Q: What does r²SCAN+rVV10 give for a free-standing (110)-oriented anatase TiO$_{2}$ film (I41/amd, 4 cation layers thick) (bare) (remark: not checked against measurements; these methods wrongly put other TiO2 phases below rutile)?
A: The relative energy with respect to the bulk rutile phase (P42/mnm) is 1068.9 meV per cation and the E$_{bulk}$(parent crystal) − E$_{bulk}$(rutile, P42/mnm) is -4.3 meV per cation.